Task: estimate the r²SCAN+rVV10 result for the etch step Br2(g) → Br (on a further Ge) + Br (on a further Ge), with the surface's Ge-Ge and Ge-Ge parted, and Ge-F formed, and Ge-F parted (the first reaction of Br2 near the Ge-Ge back bond of (*Ge)GeF3; once the site has reacted with 2 F2) on mono-F-terminated Ge(111), one F per top-layer Ge (A = 1.25 nm² per surface cell) (remark: not checked against measurements; an adsorbed atom starts beneath the surface).
Answer: adsorption energy of the reactant in the initial state, negative when bound -0.36 eV and product energy with respect to the separated reactants -0.70 eV

Q: What does HISS give for Ca on Hf's site next to interstitial F in monoclinic HfO2 (P21/c) (net spin 0 μB at charge -1 and 1 μB at charge -2) (remark: the same atoms are lower as another defect; a lower electronic state was found; it has rearranged away from the named sites; one charge is never the lowest (negative U); such values missed their lab check)?
A: The reorganization energy in charge state -1, from the optimized geometry of charge state -2 is 3.36 eV, the S (q = -1, from the q = -2 geometry) is 56, the 1D effective phonon energy ħΩ, charge -1, -1/-2 CCD is 59 meV and the 1D effective phonon energy ħΩ, charge -2, -1/-2 CCD is 34 meV.

Task: estimate the r²SCAN+rVV10 result for wurtzite-type ZnO containing Ce at 4.17% of cation sites and charge-balancing cation vacancies at 4.17% of cation sites (cell relaxed to zero stress, single Zn44Ce2O48 SQS, all units switched together via the layered hexagonal phase) (remark: includes an atom's hop to another site).
Answer: V_TS per cation 22.60 Å3, lattice parameter ratio c/a of the transition-state structure 1.299 and computed E_gap (at the transition state) 1.37 eV

Q: What does DFT (r2SCAN) give for an O vacancy with added NH near the interface of amorphous Al2O3 on amorphous InGaZnO4 (1.5 Å into the amorphous InGaZnO4 from interface 1) (remark: one site in one model; the glass itself may hold the carrier; the passivant doesn't stay bonded at the defect; includes a wider rearrangement of the stack; an unsure charge correction; the same calculation in HSE06 missed its lab check)?
A: The E(+6/+5) − E_V, with E_V of amorphous InGaZnO4 is 0.65 eV and the E(+5/+2) − E_V, with E_V of amorphous InGaZnO4 is 0.81 eV.